Calculated properties

[r2SCAN+U+rVV10] UTiCl6 (space group C2/m): volume = 26.5 Å³/atom
[r2SCAN+rVV10] CsBr2 (space group I4/mmm): volume = 42.4 Å³/atom